DFT results

CaZn2As2 (P-3m1), -3% biaxial strain in the (0001) plane / LDA / reciprocal of the direction-averaged inverse hole effective mass 0.146 m_e
triclinic seleninyl fluoride (No. 1) / optB88-vdW / computed E_gap 3.6 eV
orthorhombic Sc4As3S (No. 65) / PBEsol (remark: without LO-TO splitting) / highest optical phonon frequency at Γ 286 1/cm
rhombohedral CdAlSbSe (No. 160), -3% biaxial strain in the (0001) plane / HSE06 / a-axis length 4.221 angstrom / c lattice constant 21.66 angstrom / density 5.071 g/cm^3 / average nearest-neighbor distance ⟨d_NN⟩ 2.532 angstrom / shortest Al nearest-neighbour distance 2.425 angstrom / distance from Al to its farthest first-shell neighbor 2.610 angstrom
monoclinic manganese niobate (No. 12) / MS2 / computed E_gap 1.6 eV
hexagonal TiNbGeC (No. 186) / r2SCAN / DOS near E_F (about ±0.2 eV) 0.504 states/eV per atom
rhombohedral ordered Cd0.5Hg0.5Se0.25Te0.75 (No. 160) / LDA / computed E_gap 0.0 eV
monoclinic magnesium metastannate (No. 11) / HSE06+D3 / computed E_gap 3.3 eV [observed: MgSnO3 (phase not stated): optical gap = 3.38 eV (film, direct allowed, spray-deposited from 1:1 Mg:Sn solution, annealed at 500 C, Tauc plot)]